Calculated properties

According to r2SCAN+rVV10 on rev-vdW-DF2 geometries, an ordered monolayer of the carboxylic acid C12H22O2 (R-COOH → RCOO* + ½ H2, R = undec-10-enyl) on pristine (111) facet of Cu (3.64 molecules per square nanometre, with 1 in the computational cell) (remark: this kind of calculation missed its lab check; such changes were mostly too negative) has a change in work function on coating of -0.72 eV.